DFT (LDA) gives B3P2N in Cmcm (remark: doubtful: it includes the strain energy of another functional's geometry) an excess enthalpy over a mechanical mixture of P63/mmc BN and P63/mmc BP of 132.3 meV per atom.

GFN1-xTB (tight binding) predicts that B3PN2 in Cmcm (remark: doubtful: the cell and its end members may not have kept one structure) has an excess enthalpy over a mechanical mixture of P63/mmc BN and P63/mmc BP of 194.8 meV per atom.

vdW-DF predicts that hexagonal B6P5N in P-62m (remark: doubtful: it includes the strain energy of another functional's geometry) has an excess enthalpy over a mechanical mixture of P63/mmc BN and P63/mmc BP of 146.7 meV per atom.